Simulation summary

1. HfZrGe2O8 in I-4: PBE (remark: doubtful) orientationally averaged effective hole mass (harmonic average) 1.458 m_0
2. GaAlAs2 in P3m1, +1.2% biaxial strain in the (0001) plane: LAK orientationally averaged effective hole mass (harmonic average) 0.221 m_0, E_strained − E_unstrained 3.630 meV per atom, average in-plane stress (tensile positive) 1.945 GPa
3. InAl₃P₂As₂ in Pmm2, orthorhombic, -1.5% biaxial strain in the (010) plane: PBEsol orientationally averaged effective hole mass (harmonic average) 0.259 m_0, E_strained − E_unstrained 4.796 meV per atom, average in-plane stress (tensile positive) -2.238 GPa
4. lithium aluminium oxide in P4₁2₁2, tetragonal, -0.8% biaxial strain in the (001) plane: PBEsol orientationally averaged effective hole mass (harmonic average) 2.474 m_0, E_strained − E_unstrained 0.747 meV per atom, average in-plane stress (tensile positive) -1.165 GPa